Simulation summary

At the r2SCAN-D4//ωB97X-D3(BJ) level, dissociative ionization of gaseous Re(NH2) by electron impact yielding Re⁺ + NH2 + 2 e⁻ (remark: not checked against measurements) shows an E_th (thermochemical, 0 K) of 10.20 eV.
According to DFT-HSE06, the [1-10] asymmetric tilt Σ3 (55-7)/(-1-13) GB of Si (diamond structure) (remark: from thin grains and few k-points, so it can be tenths of an eV off; a lower structure may exist; the boundary was relaxed in a higher electronic state) has a calculated band gap of 0.91 eV, a highest occupied level minus bulk valence band maximum of -0.08 eV and a lowest unoccupied state energy referenced to the bulk conduction-band minimum of -0.30 eV.